First-principles data

According to harmonic transition-state theory on optB88-vdW//rev-vdW-DF2, the reaction Ru(C6H6)(tmm)* → Ru(cyclo[CCHCHCHCHCH])(tmm)* + H* on Ru(0001) precovered with 7.5 CO per nm² (1.59 nm² cell, tmm: trimethylenemethane) (remark: the same calculation in rev-vdW-DF2 missed its lab check on clean surfaces' barriers; may be too fast, as any rise to the separated fragments isn't counted) has a log10 of the forward rate constant in s⁻¹ (200 °C) of 5.0, a log10 of the forward rate constant in s⁻¹ (300 °C) of 6.4 and a log10 of the forward rate constant in s⁻¹ (400 °C) of 7.4. According to harmonic transition-state theory on optB88-vdW//rev-vdW-DF2, the reaction AlH(CH3)2* → AlH(CH3)* + CH3* on Al-terminated RuAl(100) precovered with 1.9 dmbd per nm² (1.61 nm² cell, dmbd: 2,3-dimethylbutadiene) (remark: the same calculation in rev-vdW-DF2 missed its lab check on clean surfaces' barriers) has a log10 of the forward rate constant in s⁻¹ (200 °C) of 4.3, a log10 of the forward rate constant in s⁻¹ (300 °C) of 5.8, a log10 of the forward rate constant in s⁻¹ (400 °C) of 6.9 and a log10 of the reaction probability per collision from the gas (300 °C, if the layer doesn't block it) of 0.0. At the harmonic transition-state theory on optB88-vdW//rev-vdW-DF2 level, the reaction Ir(EtCp)(chd)* → Ir(EtCp)* + chd* on Ir(211) (chd: 1,3-cyclohexadiene) (remark: the same calculation in rev-vdW-DF2 missed its lab check on barriers; an adsorbate's ring lies on the surface, and has nearly left its metal; no saddle was found on the path) shows a log10 of the forward rate constant in s⁻¹ (200 °C) of 6.5, a log10 of the forward rate constant in s⁻¹ (300 °C) of 7.9, a log10 of the forward rate constant in s⁻¹ (400 °C) of 8.9 and a log10 of the backward rate constant in s⁻¹ (300 °C, per site at unit coverages) of -5.4. At the harmonic transition-state theory on RPBE//rev-vdW-DF2 level, HCHO* → CH2* + O* on Cp-precovered Mo(110) (2.3 Cp/nm²) (supercell area of 1.75 nm²) shows a log10 of the forward rate constant in s⁻¹ (200 °C) of 8.2, a log10 of the forward rate constant in s⁻¹ (300 °C) of 9.1, a log10 of the forward rate constant in s⁻¹ (400 °C) of 9.7 and a log10 of the backward rate constant in s⁻¹ (300 °C, per site at unit coverages) of -4.5. According to harmonic transition-state theory on r2SCAN+rVV10//rev-vdW-DF2, the reaction Rh(acac)3* → Rh(CH3C(O)CHC(CH2)O)(acac)2* + H* on Rh(100) (acac: acetylacetonate) (remark: the same calculation in rev-vdW-DF2 missed its lab check on barriers) has a log10 of the forward rate constant in s⁻¹ (200 °C) of 10.1, a log10 of the forward rate constant in s⁻¹ (300 °C) of 10.6, a log10 of the forward rate constant in s⁻¹ (400 °C) of 10.9, a log10 of the backward rate constant in s⁻¹ (300 °C, per site at unit coverages) of -10.0 and a log10 of the reaction probability per collision from the gas (300 °C) of 0.0. According to harmonic transition-state theory on RPBE//rev-vdW-DF2, the surface reaction SiH3N(CH3)2(a) → N(CH3)2(a) + SiH3(a) on Si-terminated CoSi2(111) with Co preadsorbed at 5.4 atoms nm⁻² (supercell area of 1.12 nm²) (remark: an adsorbed state may be short-lived; it may split as it lands; may be too fast, as any rise to the separated fragments isn't counted) has a log10 of the forward rate constant in s⁻¹ (200 °C) of 0.7, a log10 of the forward rate constant in s⁻¹ (300 °C) of 3.0 and a log10 of the forward rate constant in s⁻¹ (400 °C) of 4.6. According to harmonic transition-state theory on RPBE//rev-vdW-DF2, C–SiCl3 bond scission in cyclo[C(CH3)(SiCl3)CHCHCHCH]* giving (MeCp)* + SiCl3* on Si-terminated ZrSi2(021) (lattice axes c < a < b) (remark: further bonds break past the saddle; the reactant is unbound in this method, so this means little) has a log10 of the forward rate constant in s⁻¹ (200 °C) of 2.3, a log10 of the forward rate constant in s⁻¹ (300 °C) of 4.5 and a log10 of the forward rate constant in s⁻¹ (400 °C) of 6.0. According to harmonic transition-state theory on r2SCAN+rVV10//rev-vdW-DF2, the reaction Al(CH3)2ClI* → Al(CH3)2I* + Cl* on Al-terminated D023-ZrAl3(110) (remark: the same calculation in rev-vdW-DF2 missed its lab check on barriers) has a log10 of the forward rate constant in s⁻¹ (200 °C) of 6.3, a log10 of the forward rate constant in s⁻¹ (300 °C) of 7.4, a log10 of the forward rate constant in s⁻¹ (400 °C) of 8.2 and a log10 of the backward rate constant in s⁻¹ (300 °C, per site at unit coverages) of 4.7. At the harmonic transition-state theory on RPBE//rev-vdW-DF2 level, the reaction Ni(CH3)Cl* + H* → NiCl* + CH4* on Al-terminated Ni2Al3(10-11) (remark: the saddle is only one stage's, and another may be higher; DFT didn't follow the whole path) shows a log10 of the forward rate constant in s⁻¹ (200 °C, per site at unit coverages) of 0.8, a log10 of the forward rate constant in s⁻¹ (300 °C, per site at unit coverages) of 3.0, a log10 of the forward rate constant in s⁻¹ (400 °C, per site at unit coverages) of 4.5 and a log10 of the backward rate constant in s⁻¹ (300 °C, per site at unit coverages) of 0.2. According to harmonic transition-state theory on r2SCAN+rVV10//rev-vdW-DF2, the reaction Ti(CH3CH(CH3)O)* → Ti(CH3C(CH3)O)* + H* on Si/Ti-terminated C54-TiSi2(131) (axes a < b < c) (remark: the same calculation in rev-vdW-DF2 missed its lab check on barriers) has a log10 of the forward rate constant in s⁻¹ (200 °C) of 3.7, a log10 of the forward rate constant in s⁻¹ (300 °C) of 5.3, a log10 of the forward rate constant in s⁻¹ (400 °C) of 6.4 and a log10 of the backward rate constant in s⁻¹ (300 °C, per site at unit coverages) of 7.2. According to harmonic transition-state theory on optB88-vdW//rev-vdW-DF2, the reaction RhCl2* → RhCl* + Cl* on Al/Rh-terminated RhAl(110) precovered with 7.9 CH per nm² (1.01 nm² cell) (remark: the same calculation in rev-vdW-DF2 missed its lab check on clean surfaces' barriers; the surface itself rearranges; the barrier may be too high, as the path starts above the reactants' lowest state; the saddle has no imaginary mode on a rigid slab; the layer rearranges into a higher form than its reference, and a lower one may exist; the search may have missed a lower arrangement of the layer; the barrier may be too low, as DFT didn't follow the whole path) has a log10 of the forward rate constant in s⁻¹ (200 °C) of -2.3, a log10 of the forward rate constant in s⁻¹ (300 °C) of 0.3, a log10 of the forward rate constant in s⁻¹ (400 °C) of 2.1 and a log10 of the backward rate constant in s⁻¹ (300 °C, per site at unit coverages) of 2.2. At the harmonic transition-state theory on optB88-vdW//rev-vdW-DF2 level, the reaction Hf(NH2)CpCl3* → HfCpCl3* + NH2* on Hf/N-terminated HfN(100) (remark: the same calculation in rev-vdW-DF2 missed its lab check on barriers) shows a log10 of the forward rate constant in s⁻¹ (200 °C) of 1.7, a log10 of the forward rate constant in s⁻¹ (300 °C) of 3.5, a log10 of the forward rate constant in s⁻¹ (400 °C) of 4.8 and a log10 of the backward rate constant in s⁻¹ (300 °C, per site at unit coverages) of 4.9. According to harmonic transition-state theory on RPBE//rev-vdW-DF2, loss of one F atom from adsorbed SiF2CH3 to the surface, forming SiFCH3* and F*, on Si-terminated WSi2(112) in the tetragonal phase (remark: the surface itself rearranges; the barrier may be far too high, as the top wasn't joined to the reactant; no saddle, as the path falls straight to the products) has a log10 of the forward rate constant in s⁻¹ (200 °C) of 4.5, a log10 of the forward rate constant in s⁻¹ (300 °C) of 5.7, a log10 of the forward rate constant in s⁻¹ (400 °C) of 6.7 and a log10 of the backward rate constant in s⁻¹ (300 °C, per site at unit coverages) of 6.4. At the harmonic transition-state theory on optB88-vdW//rev-vdW-DF2 level, SiClI3* dissociation to SiClI2* and I* on Mo/Si-terminated t-MoSi2(110) (remark: the same calculation in rev-vdW-DF2 missed its lab check on barriers; the barrier may be too low, as DFT didn't follow the whole path) shows a log10 of the forward rate constant in s⁻¹ (200 °C) of 9.3, a log10 of the forward rate constant in s⁻¹ (300 °C) of 9.8, a log10 of the forward rate constant in s⁻¹ (400 °C) of 10.2, a log10 of the backward rate constant in s⁻¹ (300 °C, per site at unit coverages) of 2.7 and a log10 of the reaction probability per collision from the gas (300 °C) of 0.0. At the harmonic transition-state theory on optB88-vdW//rev-vdW-DF2 level, Si3H8* dissociation into SiH3SiH2SiH2* and H* on Si-terminated Mo3Si(110) with 8.9 preadsorbed Cl atoms per nm² (supercell area of 1.35 nm²) (remark: the same calculation in rev-vdW-DF2 missed its lab check on clean surfaces' barriers; the barrier may be too high, as the path starts above the reactants' lowest state; the saddle has no imaginary mode on a rigid slab; the layer rearranges into a higher form than its reference, and a lower one may exist; the barrier may be too low, as DFT didn't follow the whole path) shows a log10 of the forward rate constant in s⁻¹ (200 °C) of -7.4, a log10 of the forward rate constant in s⁻¹ (300 °C) of -4.2, a log10 of the forward rate constant in s⁻¹ (400 °C) of -2.0 and a log10 of the reaction probability per collision from the gas (300 °C, if the layer doesn't block it) of -16.7. At the harmonic transition-state theory on RPBE//rev-vdW-DF2 level, the reaction Pt(CH3)3(Cp)* → Pt(CH2)(CH3)2(Cp)* + H* on Si-terminated PtSi(011) (axes b < a < c) precovered with 17.7 Pt per nm² (supercell area of 1.58 nm²) (remark: an adsorbed state may be short-lived; the barrier may be far too high, as the path may not begin at the reactant's lowest pose; may be too fast, as any rise to the separated fragments isn't counted) shows a log10 of the forward rate constant in s⁻¹ (200 °C) of 7.8, a log10 of the forward rate constant in s⁻¹ (300 °C) of 8.8 and a log10 of the forward rate constant in s⁻¹ (400 °C) of 9.5. At the harmonic transition-state theory on RPBE//rev-vdW-DF2 level, the reaction Si3H8* → SiH3SiHSiH3* + H* on Ni/Si-terminated NiSi(111) with 1.9 dmap (1-dimethylamino-2-propoxide) per nm² preadsorbed (1.54 nm² cell, dmap: 1-dimethylamino-2-propoxide) (remark: an adsorbed state may be short-lived; it may split as it lands; the layer has a lower arrangement that the search missed; the reactant is unbound in this method, so this means little) shows a log10 of the forward rate constant in s⁻¹ (200 °C) of 5.0, a log10 of the forward rate constant in s⁻¹ (300 °C) of 6.1 and a log10 of the forward rate constant in s⁻¹ (400 °C) of 6.9.